Computed values

Crystal & System & Method & ¹¹⁵In nuclear quadrupole coupling constant [MHz] & Asymmetry parameter η & Local spin population from Voronoi analysis [electrons] & Site-projected net spin of s character (PAW sphere) [electrons] & l = 1 component of the spin population in the atom's PAW sphere [electrons] & N_d↑ − N_d↓ in the atom's PAW sphere [electrons] \\
\hline
c-In2O3 & N–Zn defect pair (N_{O}–Zn_{In}), charge -1, spin 1/2, on the In site with 6 O at a mean 2.19 Å, about C1 symmetry, nucleus: In with 1 N at 2.11 Å and 5 O at 2.20 to 2.23 Å, 2.11 Å from the atom with the most spin & HSE06 hybrid DFT & -216 & 0.64 & -0.007 & -0.008 & -0.007 & 0.002 \\